Calculated properties

Crystal, System, Functional, Remark, "Hf 4f7/2 binding energy (referenced to the vacuum level of the adsorbate-free surface, calibrated to one measured line) [eV]"
hydroxylated monoclinic HfO₂ (1̄11) facet with 2.3 terminal OH and 2.3 μ-OH groups per nm², "surface Hf atom (bonded to 6 O, and to N of the adsorbate; 1.8 Å below the adsorbate-free surface's top heavy atom; one of 2 alike) beside the adsorbed product of the step O-H* + Hf(NEtMe)4 → O-Hf(NEtMe)3* + HNEtMe, coverage 0.76 per nm²", r2SCAN ΔSCF on r2SCAN+rVV10 geometries, "its lab check passed, but had no case like this; its calibration, in a metal, may not carry over; the product may have lower forms; less sure for a transition metal in a compound", 21.28